{"formula": "bare amorphous InGaZnO4 substrate", "case": "surface Zn atom (bonded to 3 O, and to F of the adsorbate; 1.6 Å below the adsorbate-free surface's top heavy atom) beside reacted NF3 (split into NO (with O from the slab, on O), F (on In and Zn) and 2 × F (on Ga)), coverage 0.86 per nm²", "xc": "r2SCAN on r2SCAN+rVV10 geometries", "remark": "one small patch, and a learned potential made the glass; other products may be lower", "Bader atomic charge q(Zn) in the electronic ground state [e]": 1.34, "q_Bader(Zn) with the core hole (hole charge included) [e]": 1.92}